Computed values

compound	space group	system	method	ΔE_S* (r2SCAN) [eV]
Pd3Se2	R32	(01-12) surface, slab: large	r2SCAN meta-GGA	-0.02
cubic Sc-Cu-In compound ScCu4In	F-43m, #216	-	r2SCAN meta-GGA	-2.571